First-principles data

r²SCAN run on orthorhombic TaLaO4 finished: share of the positive part of the expansion at 300 K that modes with a negative Grüneisen parameter cancel, by r2SCAN = 11 %, mean linear thermal expansion at 300 K in the full quasi-harmonic approximation by r2SCAN = 5.4 10⁻⁶/K, highest thermal expansion in any direction at 300 K by r2SCAN = 11.6 10⁻⁶/K, lowest thermal expansion in any direction at 300 K by r2SCAN = 1.8 10⁻⁶/K, thermal expansion along the least expanding axis at 300 K by r2SCAN = 1.8 10⁻⁶/K [observed: TaLaO4 (layered perovskite): linear thermal expansion coefficient 5.33 10⁻⁶/K (dilatometry)]
r²SCAN run on D019 Co3W finished: share of the positive part of the expansion at 300 K that modes with a negative Grüneisen parameter cancel, by r2SCAN = 0.00 %, mean linear thermal expansion at 300 K in the full quasi-harmonic approximation by r2SCAN = 9.1 10⁻⁶/K, thermal stress on silicon for each kelvin (from the expansion by r2SCAN) = 2.88 MPa/K
r²SCAN run on Sn3GeO8 [Immm] finished: share of the positive part of the expansion at 300 K that modes with a negative Grüneisen parameter cancel, by r2SCAN = 4 %, mean linear thermal expansion at 300 K in the full quasi-harmonic approximation by r2SCAN = 4.6 10⁻⁶/K
r²SCAN run on GaMg6O8 [No. 225] finished: share of the positive part of the expansion at 300 K that modes with a negative Grüneisen parameter cancel, by r2SCAN = 0.00 %, mean linear thermal expansion at 300 K in the full quasi-harmonic approximation by r2SCAN = 12.2 10⁻⁶/K